With r2SCAN on HSE06 geometries, we obtain for the Ti-O pair (Ti<sub>Si</sub>–O<sub>i</sub>) in 4H-silicon carbide (4H polytype, charge +1, spin 1/2, on the quasi-cubic site of Si, about Cs symmetry, nucleus: C with 3 Si at 1.86 to 1.89 Å and 1 Ti at 2.01 Å, 3.03 Å from the atom with the most spin) (remark: in a test radical the isotropic part was over 25% off the all-electron value) an isotropic ¹³C hyperfine coupling a of 6.83 MHz and an axial ¹³C hyperfine coupling b (A∥ = a + 2b) of 4.33 MHz.
Calculations on the C-Ti pair (C<sub>O</sub>–Ti<sub>Hf</sub>) in monoclinic hafnium oxide (charge +1, spin 1/2, on the O site with 3 Hf at a mean 2.08 Å, about C1 symmetry, nucleus: C with 1 O at 1.39 Å, 1 Ti at 1.96 Å and 2 Hf at 2.36 to 2.68 Å, part of the defect and with the most spin) with r2SCAN on HSE06 geometries (remark: this charge is never the stable one; in a test radical the isotropic part was over 25% off the all-electron value) yield an isotropic ¹³C hyperfine coupling a of 121 MHz and an axial ¹³C hyperfine coupling b (A∥ = a + 2b) of 56.3 MHz.
Calculations on the C-Cl pair (C<sub>O</sub>–Cl<sub>O</sub>) in m-zirconia (charge 0, spin 1/2, on the O site with 4 Zr at a mean 2.21 Å and the O site with 3 Zr at a mean 2.09 Å, about C1 symmetry, nucleus: C with 4 Zr at 2.20 to 2.31 Å and 1 Cl at 2.49 Å, part of the defect and with the most spin) with DD-PBE0 on HSE06 geometries (remark: this charge is never the stable one) yield an isotropic ¹³C hyperfine coupling a of 27.3 MHz, an axial ¹³C hyperfine coupling b (A∥ = a + 2b) of 56.0 MHz and a net spin on the atom (in its Voronoi cell) of 0.649 electrons.
Calculations on the C-Ga pair (C<sub>O</sub>–Ga<sub>Al</sub>) in alpha-alumina (charge -1, spin 1/2, about C1 symmetry, nucleus: C with 1 Ga at 1.86 Å and 3 Al at 1.89 to 1.98 Å, part of the defect and with the most spin) with DD-PBE0 on HSE06 geometries yield an isotropic ¹³C hyperfine coupling a of 39.6 MHz, an axial ¹³C hyperfine coupling b (A∥ = a + 2b) of 65.9 MHz and a net spin on the atom (in its Voronoi cell) of 0.741 electrons.